First-principles data

cobalt disilicide (Fm-3m), fluorite structure, [100] tension superimposed on a constant hydrostatic tension of 2 GPa, other stress components relaxed, stress and strain relative to the hydrostatic state by r2SCAN meta-GGA (remark: not checked against measurements; run without spin, though a magnetic state lies lower at the highest stress; approximate; only a few wavevectors were tested) => true stress at the first instability (by a soft phonon) 14.4 GPa, engineering tensile strain at the first instability 14.4 %
elemental rhodium (Fm-3m), under uniaxial strain perpendicular to (111), in-plane lattice parameters fixed by r2SCAN meta-GGA (remark: not checked against measurements; run without spin, though a magnetic state lies lower at the highest stress; approximate; only a few wavevectors were tested) => true stress at the first instability (by a soft phonon) 33.4 GPa, engineering tensile strain at the first instability 9.7 %